compound  symmetry  system  theory  result
tetragonal Na2HgO2  I4/mmm  under biaxial strain of -4.5% in the (001) plane  PBE+D3  elastic strain energy 17.39 meV/atom; mean biaxial stress (tension positive) -4.561 GPa
rock-salt PbSe  Fm-3m  +3.6% uniaxial strain along [001]  PET-OMat-S (machine-learned potential)  elastic strain energy 10.77 meV/atom; σ_uniaxial (tensile > 0) 3.001 GPa
graphite (C)  P63/mmc  applied [1-100]–[11-20] shear of +1.5%  r²SCAN+rVV10  elastic strain energy 2.438 meV/atom; σ_shear 6.425 GPa
antifluorite Li2Se  Fm-3m  under biaxial strain of -1% in the (111) plane  PBE+D3(BJ)  elastic strain energy 0.995 meV/atom; mean biaxial stress (tension positive) -0.961 GPa
rhombohedral GeC  R-3m  +2.4% strain along [0001], no Poisson relaxation  DFT-PBEsol  elastic strain energy 8.536 meV/atom; σ_uniaxial (tensile > 0) 9.255 GPa
6H-SiC  -  -0.8% [0001] uniaxial strain  GFN1-xTB (tight binding)  elastic strain energy 0.967 meV/atom; σ_uniaxial (tensile > 0) -3.439 GPa
YAlN2  P3m1  +1.5% biaxial strain in the (0001) plane  DFT (LDA)  elastic strain energy 3.018 meV/atom; mean biaxial stress (tension positive) 2.279 GPa
trigonal HfSiC2  P3m1  -2.4% strain along [1-100], no Poisson relaxation  SevenNet-0 (machine-learned potential)  elastic strain energy 7.515 meV/atom; σ_uniaxial (tensile > 0) -7.876 GPa
MgZnO2  P-4m2  -1% biaxial strain in the (100) plane  rigid-ion Morse (force field)  elastic strain energy 1.476 meV/atom; mean biaxial stress (tension positive) -1.966 GPa
CrB-type CaSi  Cmcm  under biaxial strain of -0.8% in the (001) plane  PET-OMAD-S (machine-learned potential)  elastic strain energy 0.976 meV/atom; mean biaxial stress (tension positive) -0.875 GPa
L12 Ni3Si  -  +1.6% [111] uniaxial strain  GFN1-xTB (tight binding)  elastic strain energy 0.754 meV/atom; σ_uniaxial (tensile > 0) 0.705 GPa
cristobalite-type BPO4  I-4  +3% biaxial strain in the (100) plane  DFT-PBEsol  elastic strain energy 11.04 meV/atom; mean biaxial stress (tension positive) 5.530 GPa
trigonal AlB2N2P  P3m1  under biaxial strain of -1% in the (0001) plane  LAK  elastic strain energy 3.188 meV/atom; mean biaxial stress (tension positive) -5.043 GPa
tetragonal Hf2Ge  I4/mcm  under biaxial strain of +2.4% in the (001) plane  DFT-r2SCAN  elastic strain energy 20.32 meV/atom; mean biaxial stress (tension positive) 6.901 GPa
rock-salt SrS  Fm-3m  +3.6% uniaxial strain along [111]  DFT (LDA)  elastic strain energy 6.954 meV/atom; σ_uniaxial (tensile > 0) 2.648 GPa
Ti2InC MAX phase  -  under biaxial strain of +1% in the (0001) plane  PET-OMat-S (machine-learned potential)  elastic strain energy 2.884 meV/atom; mean biaxial stress (tension positive) 3.010 GPa
tetragonal NaZnAs  P4/nmm  under biaxial strain of -0.75% in the (001) plane  PET-MAD-S 1.6+D3(BJ) (machine-learned potential)  elastic strain energy 0.755 meV/atom; mean biaxial stress (tension positive) -0.854 GPa
rutile MgF2  -  +2% [001] uniaxial strain  PET-MAD-S 1.6 (machine-learned potential)  elastic strain energy 2.183 meV/atom; σ_uniaxial (tensile > 0) 3.243 GPa
zinc-blende InP  F-43m  +0.75% biaxial strain in the (001) plane  GFN1-xTB (tight binding)  elastic strain energy 0.697 meV/atom; mean biaxial stress (tension positive) 0.571 GPa
rock-salt SrSe  Fm-3m  -2.4% biaxial strain in the (001) plane  PET-OMat-S (machine-learned potential)  elastic strain energy 12.28 meV/atom; mean biaxial stress (tension positive) -2.838 GPa
Pt2Al3  P-3m1  +0.5% uniaxial strain along [0001]  MEAM (force field)  elastic strain energy 0.310 meV/atom; σ_uniaxial (tensile > 0) 1.200 GPa
rhombohedral AlBP2  R3m  -2% [11-20] uniaxial strain  PET-OMat-S (machine-learned potential)  elastic strain energy 3.422 meV/atom; σ_uniaxial (tensile > 0) -3.365 GPa
hexagonal MgB2  -  under biaxial strain of -2.4% in the (11-20) plane  PET-OMat-S (machine-learned potential)  elastic strain energy 14.85 meV/atom; mean biaxial stress (tension positive) -10.38 GPa
rhombohedral ScAlN2  R-3m  applied [0001]–[11-20] shear of +3.38%  DFT-PBE  elastic strain energy 4.897 meV/atom; σ_shear 4.710 GPa